Calculated properties

Compound  Symmetry  Theory  Result  expt.
TbTl9  #65  PBEsol, at 300 K with vibrations  volume at 300 K with vibrations by PBEsol 28.15 Å³ per atom  -
TaRuSb  F-43m  DFT-HSE06  calculated least direct gap 2.59 eV  -
CsPbAs  #44  r²SCAN+rVV10  volume 38 Å³ per atom  -
Li4Bi2O5  #63  r²SCAN, averaged at 300 K  mean hole mass 5.99 mₑ  -
Ba2Nb3As3  P-6m2  the learned potential PET-MAD, at its own relaxed structure and not DFT's  volume in a learned potential, at its own relaxed structure 25.68 Å³ per atom; formation energy in a learned potential, at its own relaxed structures -0.853 eV per atom; energy above rivals in a learned potential, at its own relaxed structures 105 meV per atom  -
Zr5PdBi3  #193  DFT-r2SCAN  volume 22 Å³ per atom  -
Na4P2O7  #19  DFT-r2SCAN  net magnetic moment 0.0 μB per atom  -
Li2SeO4  #148  DFT-r2SCAN  formation energy -1.6 eV per atom  formation enthalpy -1127.7 kJ/mol (single crystal, 298.15 K, solution calorimetry)
LaPt3Si  P4mm  anisotropic Eliashberg theory in PBEsol  superconducting temperature by anisotropic Eliashberg theory 1.0 K  superconducting temperature 0.6 K
Ca3AsCl3  #221  r²SCAN with independent particles and HSE06's gap, where absorption reaches 1 per μm  photon energy at which absorption reaches 1 per μm 2.76 eV  -
Th2PtC2  #139  DFT-r2SCAN  density 12.38 g/cm³; energy above competing phases 50 meV/atom; cohesive energy 7.27 eV/atom; states at Fermi level 0.28 per eV per atom  -
K2TaO3(OH)  #8  DFT-r2SCAN  density 5.04 g/cm³; cohesive energy 5.28 eV/atom  -